{"compound": "BaZnSe2", "space_group": "Pnma", "method": "HSE", "calculated band gap [eV]": 2.45}
{"compound": "CdHgInO₁₄Ta₃Tl₂", "space_group": "C2/c", "method": "DD-RSH-CAM with spin-orbit coupling", "calculated band gap [eV]": 2.95}
{"compound": "Al₃Bi₂C₅InZr₄", "space_group": "P-6m2", "method": "r²SCAN", "calculated band gap [eV]": 0.00}
{"compound": "KP₃Zn₄", "space_group": "R-3m", "method": "r²SCAN", "calculated band gap [eV]": 0.73}
{"compound": "Cd₂Cr₃IrS₈", "space_group": "R-3m", "method": "HSE", "calculated band gap [eV]": 2.49}
{"compound": "As₆Ca₆Ni₂Zn₃", "space_group": "P-62m", "method": "r²SCAN+rVV10", "calculated band gap [eV]": 0.00}
{"compound": "La₂LuS₁₀Zr₄", "space_group": "Cm", "method": "r²SCAN", "calculated band gap [eV]": 0.00}
{"compound": "In4Al4SbAs7", "space_group": "P2221", "method": "HSE", "calculated band gap [eV]": 1.32}
{"compound": "FeZn", "space_group": "P4/nmm", "method": "r²SCAN", "calculated band gap [eV]": 0.00}
{"compound": "CaLaO₆SrTa", "space_group": "P2₁", "method": "HSE", "calculated band gap [eV]": 5.88}
{"compound": "HgZn3Te4", "space_group": "I-42m", "method": "HSE", "calculated band gap [eV]": 1.62}
{"compound": "LiMg4Cd2AlTe8", "space_group": "I-4m2", "method": "r²SCAN+rVV10", "calculated band gap [eV]": 1.63}
{"compound": "FNi₂O₁₁Re₃Ru", "space_group": "Pmma", "method": "r²SCAN", "calculated band gap [eV]": 0.00}
{"compound": "NaO₁₀Ti₅", "space_group": "P2/m", "method": "r²SCAN", "calculated band gap [eV]": 0.00}
{"compound": "C₄W₉", "space_group": "R32", "method": "r²SCAN", "calculated band gap [eV]": 0.00}
{"compound": "GeSi", "space_group": "P-6m2", "method": "r²SCAN+rVV10", "calculated band gap [eV]": 0.32, "experiment": "Si0.5Ge0.5 (alloy, amorphous): optical gap 1.43 eV (film, hydrogenated a-Si,Ge:H, about 50 at.% Ge, magnetron sputtered, Tauc plot)"}
{"compound": "InS", "space_group": "Pnnm", "system": "start: r²SCAN", "method": "GW (G0W0@r²SCAN)", "calculated band gap [eV]": 2.36, "experiment": "band gap 2.07 eV (orthorhombic, 4.2 K)"}
{"compound": "CoMnO2", "space_group": "I-42d", "method": "r²SCAN+U", "calculated band gap [eV]": 0.65}
{"compound": "Ba₁₂BeMn₂₃P₂₄", "space_group": "I222", "method": "r²SCANh", "calculated band gap [eV]": 1.00}
{"compound": "MnN₂Ti", "space_group": "Pna2₁", "method": "HSE", "calculated band gap [eV]": 2.73}
{"compound": "BaO₆PtTe", "space_group": "P312", "method": "HSE", "calculated band gap [eV]": 4.04}
{"compound": "hexagonal WSi2", "space_group": "P6222", "method": "HSE", "calculated band gap [eV]": 0.43, "experiment": "WSi2 (hexagonal, P6222): band gap 0.4 eV (film, thermal gap from intrinsic region above 800 K, metastable phase, sheet resistivity vs temperature)"}
{"compound": "AsSc₃Te", "space_group": "P4/nmm", "method": "r²SCAN", "calculated band gap [eV]": 0.00}
{"compound": "BaClF₄H₆N₃Zn₃", "space_group": "P1", "method": "DD-r²SCANH with spin-orbit coupling", "calculated band gap [eV]": 6.82}
{"compound": "Cd5Zn(SH)S5Cl", "space_group": "Pmn21", "method": "HSE", "calculated band gap [eV]": 2.47}
{"compound": "Br₂Ge₃I₄", "space_group": "P-3m1", "method": "evGW0", "calculated band gap [eV]": 2.57}
{"compound": "NaMoO3F", "space_group": "P21/m", "method": "QSGW", "calculated band gap [eV]": 7.03}
{"compound": "Ca8Ta16O31", "space_group": "Pm", "method": "HSE", "calculated band gap [eV]": 1.83}
{"compound": "Na₄S₅Zn₃", "space_group": "Pnma", "method": "HSE", "calculated band gap [eV]": 3.21}
{"compound": "HfP₄Zn₄", "space_group": "P-3m1", "method": "r²SCAN+rVV10", "calculated band gap [eV]": 0.00}
{"compound": "Tl3InZr2O10", "space_group": "P21/m", "system": "start: r²SCAN", "method": "GW (G0W0@r²SCAN)", "calculated band gap [eV]": 1.84}
{"compound": "Tl3TaSe4", "space_group": "I-43m", "method": "HSE", "calculated band gap [eV]": 2.91}